Simulation summary

compound & space group & case & measured & theory & remark & result \\
\hline
MgCdZn$_2$S$_4$ & No. 156 & (2,2) superlattice & - & MACE-MPA-0 (machine-learned potential) & - & volume 22.4 A^3/atom \\
HfScN$_2$ & No. 123 & (1,1) superlattice & - & r²SCAN & - & volume 11.4 A^3/atom \\
SnPbCSi & No. 6 & (4,4) superlattice & - & r²SCAN & - & ρ 6.695 g/cm^3; mean NN distance 2.379 Å; cell length a 5.713 Å; unit-cell parameter b 3.964 Å; length of lattice vector c 16.03 Å; conventional-cell β 90.00 deg \\
BiSbSe$_3$ & - & nanosheet, double layer, interlayer rotation 180°, Se at the Sb top site & - & MS2 & doubtful & EA 4.94 eV \\
RuPtNi2Si4 & Pm & 2 + 2 superlattice & - & PET-OMat-S (machine-learned potential) & - & volume 13.4 A^3/atom \\
Mg$_2$RbAgF$_6$ & No. 123 & (1,1) superlattice & - & r²SCAN & - & calculated band gap 3.77 eV \\
ordered Ga$_{0.5}$Al$_{0.5}$N & No. 31 & - & - & HSE06@PBE & - & calculated band gap 4.03 eV \\
HfSiO4 & P21/c & - & HfSiO4 (hafnon (zircon structure), I41/amd): formation enthalpy = -2050.6 kJ/mol (298 K, drop solution calorimetry) & r²SCAN & doubtful: it includes the strain energy of another functional's geometry & formation energy -3.25 eV atom⁻¹ \\
ordered Mg$_{0.5}$Cd$_{0.5}$O & No. 115 & - & - & MACE-MPA-0 (machine-learned potential) & - & volume 14.5 A^3/atom \\
Ca$_2$ScReO$_6$ & No. 225 & - & - & r²SCAN & doubtful: it includes the strain energy of another functional's geometry & formation energy -2.81 eV atom⁻¹ \\
Co6AgIr & P-6m2 & 1 + 1 superlattice & - & PBE & - & net spin moment 1.34 μB/atom \\
IrPd & Pmmn & 2 + 2 superlattice & - & PBEsol & - & density of states N(E) averaged over approximately E$_F$ ± 0.4 eV 1.140 states/eV per atom; Drude plasma energy ħω_p averaged over directions 6.012 eV; ρ$_{0λ}$ averaged over transport directions 6.232 10⁻¹⁶ Ω m² \\
VS2 & I-42d & - & - & TPSS & - & net spin moment 0.33 μB/atom \\
WGeSi & I4mm & - & - & PBE & - & formation energy -0.11 eV atom⁻¹ \\
PbBi$_2$Te$_4$ & - & nanosheet, bilayer, 180° twist, Te above subsurface Te & - & rev-vdW-DF2 & - & cell length a 4.442 Å; mean NN distance 3.145 Å; thickness between the outermost atoms 25.74 Å; centre-to-centre interlayer spacing 14.33 Å \\
A15 triniobium aluminide & No. 223 & - & - & BLYP & - & density of states N(E) averaged over approximately E$_F$ ± 0.4 eV 1.282 states/eV per atom \\
TaNbAsP & No. 25 & (1,1) superlattice & - & PET-OMat-S (machine-learned potential) & - & volume 16.9 A^3/atom \\
C (carbon) & - & nanosheet, untwisted bilayer, C facing a hollow of the other layer & - & SCAN & doubtful & electron work function 4.30 eV \\
CoPtPdNi & No. 47 & - & - & PBEsol & - & ρ 13.63 g/cm^3; mean NN distance 2.599 Å; cell length a 3.591 Å; unit-cell parameter b 3.757 Å; length of lattice vector c 3.785 Å; mean bond length at the Co site for 12-fold coordination 2.625 Å \\
ordered GaSe$_{0.5}$S$_{0.5}$ & - & nanosheet, double layer, interlayer rotation 180°, S at the Ga top site & - & HSE06@PBE & doubtful & EA 3.40 eV \\
ordered CdS$_{0.5}$Te$_{0.5}$ & No. 156 & - & - & PBEsol & - & ρ 5.447 g/cm^3; mean NN distance 2.600 Å; cell length a 4.351 Å; length of lattice vector c 7.147 Å; mean bond length at the Te site for 4-fold coordination 2.771 Å \\
HfSnCO & No. 160 & - & - & SevenNet-0 (machine-learned potential) & - & shear modulus (VRH average) 26.33 GPa; aggregate Young's modulus Y (VRH) 69.52 GPa; C11 178.0 GPa; C12 85.61 GPa; C13 10.44 GPa; C33 84.42 GPa \\
MnCrRhCo & No. 129 & (1,1) superlattice & - & PBEsol & - & ρ 9.090 g/cm^3; mean NN distance 2.511 Å; cell length a 4.088 Å; length of lattice vector c 5.875 Å; mean bond length at the Mn site for 8-fold coordination 2.528 Å; mean bond length at the Cr site for 8-fold coordination 2.506 Å \\
WSeS (tungsten sulfide selenide) & No. 156 & (3,3) superlattice & - & PBE+D3(BJ) & - & volume 18.6 A^3/atom \\
MnNi3Al2Zn2 & P4/mmm & 4 + 4 superlattice & - & PBEsol & - & ρ 7.252 g/cm^3; mean NN distance 2.477 Å; cell length a 2.789 Å; length of lattice vector c 24.47 Å; mean bond length at the Al site for 8-fold coordination 2.490 Å; mean bond length at the Zn site for 8-fold coordination 2.503 Å \\
MoTe$_2$ (molybdenum(IV) telluride) & - & nanosheet, double layer, interlayer rotation 180°, Te–Te eclipsed across the interface & - & rev-vdW-DF2 & - & EA 4.02 eV \\
In2Ga2Sb3As & Cm & 1 + 1 superlattice & - & SCAN & doubtful: it includes the strain energy of another functional's geometry & formation energy -0.16 eV atom⁻¹ \\
GaS (gallium monosulfide) & - & nanosheet, bilayer, 180° twist, S above a hollow site & - & PBE+D3 & - & ionization potential (IP) 5.98 eV \\
CoNiGe$_4$ & No. 123 & - & - & PET-OMat-S (machine-learned potential) & - & shear modulus (VRH average) 34.53 GPa; aggregate Young's modulus Y (VRH) 94.87 GPa; C11 168.4 GPa; C12 109.3 GPa; C13 98.90 GPa; C33 177.3 GPa \\
SnS$_2$ (stannic sulfide) & - & nanosheet, double layer, interlayer rotation 180°, S–S eclipsed across the interface & - & PBE+D3(BJ) & - & ionization potential (IP) 6.73 eV \\
MoTaSe$_2$S$_2$ & No. 156 & (4,4) superlattice & - & PBE+D3(BJ) & - & formation energy -0.90 eV atom⁻¹ \\
Pt$_4$S$_3$Se$_4$Te & No. 156 & - & - & vdW-DF & - & calculated band gap 0.00 eV \\